Simulation summary

BaInAlTe4 [P4/nbm] / r²SCAN+rVV10 / crystal density 5.05 g/cm3 / E_compound − E_competing phases 3 meV atom⁻¹ / crystal binding energy relative to isolated atoms 3.67 eV/atom
benitoite-type BaSi4O9 / r²SCAN+rVV10 / crystal density 3.83 g/cm3 / E_compound − E_competing phases -5 meV atom⁻¹ / crystal binding energy relative to isolated atoms 6.52 eV/atom
hafnium tin oxide (HfSn2O6) [P4_2/mnm] / r²SCAN / crystal density 7.69 g/cm3 / E_compound − E_competing phases 35 meV atom⁻¹ / crystal binding energy relative to isolated atoms 5.79 eV/atom
BaAgP [P63/mmc] / r²SCAN / crystal density 5.84 g/cm3 / E_compound − E_competing phases -64 meV atom⁻¹ / crystal binding energy relative to isolated atoms 3.65 eV/atom
manganese germanide (Mn3Ge5) [P-4n2] / r²SCAN / crystal density 7.28 g/cm3 / E_compound − E_competing phases 151 meV atom⁻¹ / crystal binding energy relative to isolated atoms 3.60 eV/atom / total density of states (TDOS) at EF 0.56 per eV per atom
cadmium indium tin arsenide (CdIn2SnAs4) [I-42m] / r²SCAN / crystal density 5.55 g/cm3 / E_compound − E_competing phases 1 meV atom⁻¹ / crystal binding energy relative to isolated atoms 2.87 eV/atom / total density of states (TDOS) at EF 0.00 per eV per atom
intermetallic Hf5AgSn3 [P6_3/mcm] / r²SCAN / crystal density 11.96 g/cm3 / E_compound − E_competing phases 25 meV atom⁻¹ / crystal binding energy relative to isolated atoms 5.33 eV/atom / total density of states (TDOS) at EF 0.63 per eV per atom
RbHSeO3 [P-1] / r²SCAN / crystal density 3.75 g/cm3 / E_compound − E_competing phases -19 meV atom⁻¹ / crystal binding energy relative to isolated atoms 3.64 eV/atom
lithium zinc gallium selenide (LiZn2GaSe4) [I-42m] / r²SCAN / crystal density 4.74 g/cm3 / E_compound − E_competing phases 2 meV atom⁻¹ / crystal binding energy relative to isolated atoms 3.14 eV/atom
In5As3S3 [Cm] / r²SCAN+rVV10 / crystal density 4.92 g/cm3 / E_compound − E_competing phases 38 meV atom⁻¹ / crystal binding energy relative to isolated atoms 3.39 eV/atom
FeTe3O7Cl [P2_1/c] / r²SCAN+U+rVV10 / crystal density 4.87 g/cm3 / E_compound − E_competing phases 10 meV atom⁻¹
Fe19Si12O48 [P-1] / r²SCAN+U+rVV10 / crystal density 4.18 g/cm3 / E_compound − E_competing phases 43 meV atom⁻¹
TlNiP3O9 [R3] / r²SCAN+U / crystal density 3.88 g/cm3 / E_compound − E_competing phases -11 meV atom⁻¹
hafnium nitride (HfN) [P6_3/mmc] / r²SCAN / crystal density 13.75 g/cm3 / crystal binding energy relative to isolated atoms 7.49 eV/atom / total density of states (TDOS) at EF 0.099 per eV per atom; vs measured: HfN (Fm-3m): density 13840 kg/m³, cohesive energy 371 kcal/mol
intermetallic ZrAuIn [F-43m] / r²SCAN / crystal density 9.90 g/cm3 / E_compound − E_competing phases -74 meV atom⁻¹ / crystal binding energy relative to isolated atoms 4.44 eV/atom
intermetallic Zr2TcRu [Fm-3m] / r²SCAN / crystal density 9.09 g/cm3 / E_compound − E_competing phases -11 meV atom⁻¹ / crystal binding energy relative to isolated atoms 6.57 eV/atom / total density of states (TDOS) at EF 0.41 per eV per atom
intermetallic Mn2Ga3 [P4/m] / r²SCAN / crystal density 7.35 g/cm3 / E_compound − E_competing phases 28 meV atom⁻¹ / crystal binding energy relative to isolated atoms 3.17 eV/atom / total density of states (TDOS) at EF 0.30 per eV per atom
strontium gallium iridium oxide (Sr2GaIrO6) [C2/m] / r²SCAN / crystal density 7.43 g/cm3 / E_compound − E_competing phases 17 meV atom⁻¹ / crystal binding energy relative to isolated atoms 5.20 eV/atom / total density of states (TDOS) at EF 0.28 per eV per atom
Mn5Si3-type Zr5Si3 [P63/mcm] / r²SCAN / crystal density 5.82 g/cm3 / E_compound − E_competing phases 22 meV atom⁻¹ / crystal binding energy relative to isolated atoms 6.17 eV/atom / total density of states (TDOS) at EF 0.37 per eV per atom; vs measured: density 5.99 g/cm³
intermetallic Ca3ScAl8 [R3m] / r²SCAN / crystal density 2.60 g/cm3 / E_compound − E_competing phases 27 meV atom⁻¹ / crystal binding energy relative to isolated atoms 3.63 eV/atom / total density of states (TDOS) at EF 0.43 per eV per atom
Nb2VC2 [R-3m] / r²SCAN / crystal density 7.21 g/cm3 / E_compound − E_competing phases 89 meV atom⁻¹ / crystal binding energy relative to isolated atoms 7.11 eV/atom / total density of states (TDOS) at EF 0.38 per eV per atom
Sr2Nb2O7 [Cmcm] / r²SCAN / crystal density 5.10 g/cm3 / E_compound − E_competing phases 6 meV atom⁻¹ / crystal binding energy relative to isolated atoms 6.50 eV/atom; vs measured: Sr2Nb2O7 (Cmc21): density 5.206 g/cm³ (from XRD lattice parameters)
cobalt aluminum boride (Co3Al2B2) [Cmmm] / r²SCAN / crystal density 6.20 g/cm3 / E_compound − E_competing phases 46 meV atom⁻¹ / crystal binding energy relative to isolated atoms 5.16 eV/atom / total density of states (TDOS) at EF 0.29 per eV per atom
Ag4TeSe2 [P1] / r²SCAN / crystal density 7.25 g/cm3 / E_compound − E_competing phases 38 meV atom⁻¹ / crystal binding energy relative to isolated atoms 2.76 eV/atom
A15 Cr3Ge / GGA-PBEsol / crystal density 8.18 g/cm3 / E_compound − E_competing phases -145 meV atom⁻¹ / total density of states (TDOS) at EF 0.75 per eV per atom; vs measured: density 7.28 g/cm³ (cubic)
hafnium tantalum carbide (Hf2Ta2C3) [R-3m] / GGA-PBEsol / crystal density 13.98 g/cm3 / E_compound − E_competing phases 2 meV atom⁻¹ / total density of states (TDOS) at EF 0.23 per eV per atom
Rb2InGe4As7 [Cm] / r²SCAN+rVV10 / crystal density 4.73 g/cm3 / E_compound − E_competing phases 38 meV atom⁻¹ / crystal binding energy relative to isolated atoms 3.26 eV/atom / total density of states (TDOS) at EF 0.08 per eV per atom
layered LiCoO2 / r²SCAN / crystal density 5.12 g/cm3 / E_compound − E_competing phases -52 meV atom⁻¹ / crystal binding energy relative to isolated atoms 4.75 eV/atom; vs measured: density 5.06 g/cm³ (α-NaFeO2 type, theoretical density of the crystal)
ZnAlSbTe [R3m] / r²SCAN+rVV10 / crystal density 4.94 g/cm3 / E_compound − E_competing phases 9 meV atom⁻¹ / crystal binding energy relative to isolated atoms 3.04 eV/atom
ordered Sr0.25Ca0.75HfO3 [Pm] / r²SCAN / crystal density 7.14 g/cm3 / E_compound − E_competing phases 8 meV atom⁻¹ / crystal binding energy relative to isolated atoms 7.02 eV/atom
SrAg2GeS4 [Ama2] / r²SCAN / crystal density 4.66 g/cm3 / E_compound − E_competing phases -20 meV atom⁻¹ / crystal binding energy relative to isolated atoms 3.79 eV/atom; vs measured: SrAg2GeS4 (tetragonal, I-42m): density 4.688 g/cm³ (calculated from X-ray cell)
intermetallic ZrNiGa [P-62m] / r²SCAN / crystal density 7.82 g/cm3 / E_compound − E_competing phases -45 meV atom⁻¹ / crystal binding energy relative to isolated atoms 5.09 eV/atom / total density of states (TDOS) at EF 0.29 per eV per atom